Q: What does PBEsol+D3 give for a neutral Lu-on-Sr antisite in SrLu2O4 (Cmcm) (28-atom cell, from the pure elements) (remark: doubtful: it includes the strain energy of another functional's geometry)?
A: The formation energy is 0.86 eV.

Q: What does r²SCAN+SOC give for a neutral H interstitial defect in Pt5Al (P-62m) (36-site supercell, μ_Al at the Al-rich limit) (remark: doubtful: it includes the strain energy of another functional's geometry)?
A: The formation energy is 0.70 eV.

Q: What does PBEsol give for a neutral Au-on-Pt antisite in Pt2PdAu9 (P4/mmm) (24-atom cell, from the pure elements)?
A: The formation energy is -0.28 eV.

Task: estimate the r²SCAN+SOC result for a neutral Sn vacancy in Ba2Ag4SnGe3 (P-4m2) (40-atom cell, from the pure elements) (remark: doubtful).
Answer: formation energy 1.07 eV

Q: What does r2SCAN give for a neutral vacant N site (next to 3 Ga and 1 In) in In2Ga4N5As (P3) (pure-element reservoirs, 36-atom supercell)?
A: The formation energy is 3.26 eV.

Q: What does r²SCAN+D4 give for a neutral vacant S site (site 2 of 3) in Ca6S5 (C2/m) (33-site supercell, μ_S at the S-rich limit)?
A: The formation energy is 5.50 eV.

Task: estimate the r2SCAN result for a neutral Hf vacancy (next to 2 C and 4 N) in Hf3TaC2N2 (Cmmm) (32-atom cell, from the pure elements).
Answer: formation energy 3.06 eV

Q: What does r²SCAN+D4 give for a neutral vacant In site in InAl4N5 (Imm2) (pure-element reservoirs, 50-atom supercell) (remark: doubtful: it includes the strain energy of another functional's geometry)?
A: The formation energy is 5.89 eV.

Q: What does HSE06 give for a neutral vacant Co site (12-fold site) in Co6ZrSi4 (P-6m2) (pure-element reservoirs, 33-atom supercell) (remark: doubtful: it includes the strain energy of another functional's geometry)?
A: The formation energy is 1.00 eV.

Task: estimate the r²SCAN+rVV10 result for a neutral vacant Br site in Rb4PbBr6 (R-3c) (pure-element reservoirs, 44-atom supercell) (remark: doubtful: it includes the strain energy of another functional's geometry).
Answer: formation energy 3.64 eV

Q: What does MS1 give for a neutral Sb-on-Sr antisite in Sr2ScSbO6 (I4/m) (30-atom cell, from the pure elements) (remark: doubtful: it includes the strain energy of another functional's geometry)?
A: The formation energy is 6.95 eV.

Task: estimate the r²SCAN+D3(BJ) result for a neutral vacant Se site (next to 1 Ag and 3 Cd) in AgCd2GaSe4 (Cm) (pure-element reservoirs, 32-atom supercell).
Answer: formation energy 1.96 eV

Task: estimate the r2SCAN result for a neutral Ti vacancy (site 2 of 2) in Ti3NbGe8 (C222) (24-atom cell, from the pure elements).
Answer: formation energy 3.25 eV

Q: What does r2SCAN give for a neutral Ni-on-Cu antisite (next to 8 Al, 3 Cu and 3 Ni) in CoNi2Cu3Al6 (Cmmm) (24-atom cell, from the pure elements)?
A: The formation energy is -0.84 eV.

Q: What does r²SCAN+SOC give for a neutral Mo vacancy (site 1 of 4) in TaMo3 (P4/mmm) (32-atom cell, Ta-rich) (remark: doubtful: it includes the strain energy of another functional's geometry)?
A: The formation energy is 3.47 eV.

Q: What does PET-OMat-S (machine-learned potential) give for a neutral K interstitial in RbKZnGe (Amm2) (32-atom cell, from the pure elements)?
A: The formation energy is 1.27 eV.

Task: estimate the r2SCAN result for a neutral Co-on-Mo antisite in MoIrCo2 (P4/mmm) (32-atom cell, from the pure elements).
Answer: formation energy 0.19 eV

Task: estimate the optB88-vdW result for a neutral Se vacancy (site 6 of 8) in Hf2ZrTiSe8 (P3m1) (36-atom cell, from the pure elements) (remark: doubtful: it includes the strain energy of another functional's geometry).
Answer: formation energy 3.77 eV

Task: estimate the PBEsol result for a neutral vacant K site (6-fold site) in K2SnSe3 (P-1) (pure-element reservoirs, 36-atom supercell).
Answer: formation energy 3.52 eV

Q: What does SevenNet-l3i5 (machine-learned potential) give for neutral interstitial Ta in Y3Zr3TaN8 (R-3m) (pure-element reservoirs, 60-atom supercell)?
A: The formation energy is -0.78 eV.

Task: estimate the PET-OMat-S (machine-learned potential) result for neutral interstitial Se in NaCrSe2 (P-3m1) (pure-element reservoirs, 36-atom supercell).
Answer: formation energy 1.75 eV

Task: estimate the r2SCAN result for a neutral Hf vacancy (site 6 of 6) in Hf6TiC5N2 (Cm) (42-atom cell, from the pure elements).
Answer: formation energy 6.50 eV

Q: What does HSE06 give for neutral interstitial Ag in Ba2PdAg3Sb4 (P-4m2) (pure-element reservoirs, 30-atom supercell) (remark: doubtful: it includes the strain energy of another functional's geometry)?
A: The formation energy is 0.68 eV.

Task: estimate the r²SCAN+SOC result for a neutral Si-on-Ge antisite defect (site 5 of 6) in Ge6Si5C (Pm) (pure-element reservoirs, 72-atom supercell) (remark: doubtful: it includes the strain energy of another functional's geometry).
Answer: formation energy -0.08 eV

Task: estimate the SevenNet-0 (machine-learned potential) result for a neutral vacant Ga site (site 3 of 8) in Ga8P7As (Cm) (pure-element reservoirs, 32-atom supercell).
Answer: formation energy 2.91 eV

Q: What does r2SCAN give for neutral interstitial Zr in K3ZrNb2O9 (P-3m1) (pure-element reservoirs, 30-atom supercell)?
A: The formation energy is -3.30 eV.

Q: What does PET-OMat-S (machine-learned potential) give for a neutral H interstitial in Hf6N5 (C2/m) (33-atom cell, N-rich)?
A: The formation energy is -0.16 eV.

Q: What does SevenNet-l3i5 (machine-learned potential) give for a neutral vacant Se site in Ba3SSe2 (P-3m1) (pure-element reservoirs, 24-atom supercell)?
A: The formation energy is 3.02 eV.

Task: estimate the PBEsol result for a neutral vacant P site (site 1 of 6) in In2GaP3 (Cm) (pure-element reservoirs, 36-atom supercell) (remark: doubtful).
Answer: formation energy 2.71 eV

Task: estimate the OFR2 result for a neutral Pt-on-Pd antisite defect in PtPdAl (Pnma) (pure-element reservoirs, 24-atom supercell) (remark: doubtful: it includes the strain energy of another functional's geometry).
Answer: formation energy -0.05 eV

Q: What does r2SCAN give for a neutral vacant Zr site (site 2 of 2) in Zr2TiSiO8 (Cmm2) (pure-element reservoirs, 48-atom supercell)?
A: The formation energy is 15.59 eV.

Task: estimate the r2SCAN result for a neutral H interstitial defect in Cu7P (Fm-3m) (32-site supercell, μ_Cu at the Cu-rich limit).
Answer: formation energy 0.62 eV